Simulation summary

Calculations on a Zn atom (bonded to 4 O; 2.96 Å from the defect) at an O vacancy (charge 0; the missing O was bonded to 1 Ga and 3 Zn; nearest metals Zn at 1.2 Å, Ga at 1.4 Å, Zn at 3.0 Å, Zn at 3.2 Å and Ga at 3.2 Å) in amorphous indium gallium zinc oxide with an atomic ratio of In:Ga:Zn = 1:3:2 with HSE06 on r²SCAN geometries (remark: such values missed their lab check; a learned potential made the glass; includes a lasting rearrangement of the glass) yield a C_Q (e²qQ/h) of ⁶⁷Zn of 38.1 MHz. With LAK on r²SCAN geometries, we obtain for a Zn atom (bonded to 4 O at 1.94 to 2.08 Å) (the higher in coupling of 2 such) in amorphous indium gallium zinc oxide with an atomic ratio of In:Ga:Zn = 1:2:1 (defect-free, quenched sample 7) (remark: such values missed their lab check; a learned potential made the glass; the sign means little, as η is near 1) a C_Q (e²qQ/h) of ⁶⁷Zn of 22.7 MHz.